{"formula": "TiIn2S3", "sg": "P2_1/m", "case": "in the In2TiSe3 lattice", "xc": "HSE", "calculated smallest direct gap [eV]": 0.521}
{"formula": "MgRuCuZn", "sg": "Pmmm", "case": "+2.4% biaxial strain in the (001) plane", "xc": "r²SCAN", "volume [Å³/atom]": 14}